Computed values

Task: estimate the HSE06@PBE result for SnCO4 (P21, #4).
Answer: calculated electronic band gap 3.49 eV

Task: estimate the PBEsol result for BaSrHfTiO6 (F-43m).
Answer: lowest zone-centre optic mode frequency (negative when imaginary) -67.95 cm^-1, mean electronic dielectric constant ε_∞ 5.386, polarization-averaged long-wavelength refractive index 2.321 and birefringence (n_e − n_o) 0.000

Task: estimate the MACE-MPA-0 (machine-learned potential) result for ZrNb2CrN4 (Cm, #8).
Answer: polycrystalline shear modulus in the Voigt-Reuss-Hill approximation 104.0 GPa, polycrystalline Young's modulus (Hill) 275.5 GPa, ν (Hill average) 0.325, longitudinal wave velocity of the polycrystalline aggregate 7.392 km/s, transverse wave speed c_T in a polycrystalline solid 3.766 km/s and Debye temperature derived from elastic moduli 566.6 K

Q: What does PBEsol give for Sc2V2IrCu (P4/mmm)?
A: The density of states within about 0.2 eV of the Fermi energy is 0.817 states/eV per atom.